Crystal  Case  Functional  Remark  Potential energy with respect to the substrate at rest and the projectile at infinite separation [eV]
hydroxylated monoclinic HfO2(-111), with 2.3 terminal OH, 2.3 bridging OH and 2.3 H2O per nm²  one impact of a neutral 50 eV Ar atom, along the normal, straight-in line passing 1.16 Å from H (z = +0.2 Å) and 1.18 Å from O (z = −0.3 Å), z from the top, slab at 0 K, when the projectile feels its largest force  r2SCAN+rVV10 on r2SCAN geometries  not checked against measurements; one trajectory, not a mean  27.86